At the r²SCAN with half a core hole level, an O atom (neighbours Zn at 1.83 Å (which has 3 O), Ga at 1.86 Å (4 O), Ga at 1.91 Å (4 O); 3.4 Å from the defect) at an O vacancy (charge +2; the missing O was bonded to 2 In and 2 Zn; nearest metals Zn at 1.8 Å, In at 2.3 Å, In at 2.3 Å, Zn at 2.8 Å and Ga at 3.3 Å) in In-Ga-Zn oxide (amorphous, 1:1:2 metal atomic ratio) (broadening width 1 eV, energies corrected to reproduce the experimental peak in ZnO) (remark: not checked against measurements; a learned potential made the glass) shows an oxygen K-edge photoabsorption cross section at peak 1 of 2 of 1.17 Mb and a maximum cross-section σ_max of O K-edge absorption peak 2 of 2 of 1.42 Mb.